DFT results

Compound & System & Theory & Remark & Distance from the Al atom to its nearest neighbour, Zn (charge +1) [Å] \\
\hline
ZnSe & Al in an interstitial position & hybrid DFT (HSE06) & the guest may have taken a host atom's site; this charge state isn't settled & 2.40 \\